Task: estimate the CHGNet 0.3.0 (machine-learned potential) result for Al<sub>2</sub>PAs (space group P3m1, trigonal) ((0001) biaxial strain, ε = -2%).
Answer: volume 21.7 A^3/atom

Q: What does PBE give for TiZr<sub>2</sub>TaSi<sub>4</sub> (titanium zirconium tantalum silicide) (space group Pmm2, orthorhombic)?
A: The volume is 16.7 A^3/atom.

Q: What does rigid-ion Morse (force field) give for BaAl2SnO6 (space group P4/mmm)?
A: The volume is 10.7 A^3/atom.

Q: What does rVV10 give for In2ScAl2N5 (space group R3m)?
A: The volume is 13.7 A^3/atom.

Q: What does GLLB-SC give for Y2Al3BN6 (space group Cm)?
A: The m<sub>h</sub>* (harmonic average over directions) is 1.171 m₀.

Q: What does PBE give for Hf2ZrTiN4 (space group Cm)?
A: The volume is 11.3 A^3/atom.

Q: What does GFN1-xTB (tight binding) give for Mo<sub>2</sub>SSe<sub>3</sub> (space group P-6m2, hexagonal) (remark: doubtful: it relaxed to a cell whose proportions differ from the given one's by over 8%)?
A: The total-energy difference E − E(ordered P3m1) is 2.369 meV/atom.

Task: estimate the PBEsol result for AgScGe2O6 (space group R-3).
Answer: density ρ 4.894 g cm⁻³, avg. NN distance r<sub>NN</sub> 1.991 Å, a 5.129 Å, unit-cell parameter c 17.61 Å and ⟨d<sub>NN</sub>⟩ (Sc site, 6-fold coordination) 2.103 Å

Q: What does PBE give for ScSn<sub>3</sub>Si<sub>4</sub> (scandium tin silicide) (space group Pm-3m, cubic)?
A: The lowest zone-center optical phonon frequency (negative if imaginary) is -70.60 cm⁻¹.

Task: estimate the PBEsol result for BaHgF<sub>2</sub>Cl<sub>2</sub> (space group R-3m, rhombohedral).
Answer: calculated electronic band gap 2.36 eV

Task: estimate the PBEsol result for the In-Al compound InAl (space group R-3m, rhombohedral).
Answer: electronic density of states near the Fermi level (within about 0.2 eV) 0.430 states/eV per atom and average v<sub>F</sub> 13.75 10⁵ m/s

Task: estimate the PBEsol result for HfPb<sub>5</sub>C<sub>3</sub>Ge<sub>3</sub> (space group P3m1, trigonal) (at 4 GPa).
Answer: volume 21.0 A^3/atom